Measurements on InAs (F-43m) find an ionisation energy of 5.31 eV (photothreshold). Within LDA, a (11-20)-oriented surface of wurtzite InAs (8.6-Å-thick slab) is found to have an ionization energy of 5.23 eV.
A (010)-oriented surface of Hf1 O4 Zr1 (Pc) (10.6-Å-thick slab) was studied in PBE, where its ionization energy equals 7.05 eV.
The (11-20) surface of CdZnO2 (R3m) (6.9 Å film) was studied in HSE06, where its ionization energy equals 6.63 eV.
Within BLYP+D3, the (11-20) surface of Zn2SSe (P3m1) (9.6 Å film) is found to have an ionization energy of 5.66 eV.